DFT results

Compound & Method & Remark & Gate threshold voltage shift [V] & Extra thickness [Å] & Energy per cation with respect to the bulk crystalline oxide [eV] \\
\hline
a-SiO$_{2}$/largely crystalline HfO$_{2}$ with a dipole layer of mixed oxide, 75% Sc plus 25% Zr & r2SCAN & a learned potential made the glass & -0.124 & 2.226 & 0.237 \\
a-SiO$_{2}$/largely crystalline HfO$_{2}$ with a dipole layer of mixed oxide, 75% Rb plus 25% U & r2SCAN & a learned potential made the glass & -1.321 & 3.210 & -1.543 \\
a-SiO$_{2}$/largely crystalline HfO$_{2}$ with a dipole layer of mixed oxide, 75% Eu plus 25% La & r2SCAN & a learned potential made the glass & -0.453 & 2.793 & -0.264 \\
amorphous SiO$_{2}$/predominantly crystalline HfO$_{2}$ with an oxide layer of 50% aluminum and 50% dysprosium at 3.6×10¹⁴ cations/cm² & r2SCAN & a learned potential made the glass; this method failed its lab check & -0.112 & 1.168 & 0.138 \\
a-SiO$_{2}$/largely crystalline HfO$_{2}$ with a dipole layer of mixed oxide, 50% B plus 50% Dy & r2SCAN & a learned potential made the glass & -0.361 & 2.339 & -0.075 \\
a-SiO$_{2}$/largely crystalline HfO$_{2}$ with a dipole layer of mixed oxide, 75% La plus 25% Dy & r2SCAN & a learned potential made the glass & -0.620 & 2.848 & -0.433 \\
amorphous SiO2/largely crystalline HfO2 with an oxide layer of 50% Be and 50% Y & r2SCAN & a learned potential made the glass & -0.148 & 1.806 & 0.121 \\
a-SiO$_{2}$/largely crystalline HfO$_{2}$ with a dipole layer of mixed oxide, 50% Gd plus 50% Ti & r2SCAN & a learned potential made the glass & -0.309 & 2.526 & -0.062 \\
amorphous SiO$_{2}$/predominantly crystalline HfO$_{2}$ with an oxide layer of 50% beryllium and 50% vanadium at 10.9×10¹⁴ cations/cm² & r2SCAN & a learned potential made the glass; this method failed its lab check & -0.042 & 3.527 & 0.162 \\